Computed values

HSE06+D3(BJ) run on tetragonal Ta2S (tantalum sulfide) (P4/nmm) finished: DOS near E_F (about ±0.2 eV) = 0.448 states/eV per atom
DFT-PBEsol run on rhombohedral F3 In1 O3 Tl2 W1 (R3) finished: median optical transition energy = 5.685 eV
DFT (r2SCAN) run on cubic B1 N3 Zr4 (Pm-3m), neutral N vacancy defect, 32 atoms per supercell finished: DOS near E_F (about ±0.4 eV) = 0.289 states/eV per atom
MGGAC run on monoclinic C1 N5 Ta5 W1 (Pm), S-on-N substitution (site 1 of 5), sublattice concentration 1/10 finished: DOS near E_F (about ±0.4 eV) = 0.223 states/eV per atom